Simulation summary

According to r2SCAN+rVV10, triclinic C8H8O4F2 [P-1, no. 2] has a bulk modulus K of 17 GPa.
According to r2SCAN+rVV10, monoclinic Ba3Sb4O [P21/c, no. 14] has a bulk modulus K of 30 GPa.
At the r²SCAN level, monoclinic RuLa4Si [C2/c, no. 15] shows a bulk modulus K of 36 GPa.
At the r2SCAN+rVV10 level, monoclinic V3Nb5S20 [Cm, no. 8] shows a bulk modulus K of 40 GPa.
According to r2SCAN+rVV10, monoclinic Bi2La4N2S [C2/m, no. 12] has a bulk modulus K of 43 GPa.
According to r²SCAN, shandite-type Pb2Pd3S2 has a bulk modulus K of 67 GPa.
According to r²SCAN, tetragonal PtPdSc2 [P4/mmm, no. 123] has a bulk modulus K of 137 GPa.
At the r²SCAN level, tetragonal AuMg4Y5 [P4/mmm, no. 123] shows a bulk modulus K of 50 GPa.